Simulation summary

Compound & Space group & System & Theory & Result \\
\hline
ZnAgCr$_{4}$Se$_{8}$ & No. 119 & - & DFT-PBEsol & N(E) within ~0.4 eV of E$_{F}$ 0.319 states/eV per atom; degree of spin polarisation around E$_{F}$ 73.83 %; maximum local spin moment 2.809 Bohr magnetons \\
ordered SrGa$_{0.5}$Al$_{3.5}$ & No. 115 & neutral Al antisite on the Ga site (Al$_{Ga}$), supercell size: 40 atoms & DFT-r2SCAN & N(E) within ~0.4 eV of E$_{F}$ 0.238 states/eV per atom \\
MoTiSe$_{3}$Te & No. 156 & P substitutional on Se (P$_{Se}$) (site 2 of 3), substitution level 1/12 & DFT-r2SCAN & N(E) within ~0.4 eV of E$_{F}$ 0.399 states/eV per atom \\
Pd$_{5}$CrP & No. 123 & C substitutional on P (C$_{P}$), substitution level 1/4 & TASK & N(E) within ~0.4 eV of E$_{F}$ 0.584 states/eV per atom; degree of spin polarisation around E$_{F}$ 60.44 %; cell spin magnetic moment 14.73 Bohr magnetons; maximum local spin moment 3.788 Bohr magnetons \\